First-principles data

With r2SCAN, we obtain for tetragonal Ba$_{2}$LaZn$_{2}$TaO$_{8}$ in P4/mmm, No. 123 a hole mass (in the ab plane) of 0.57 m_e.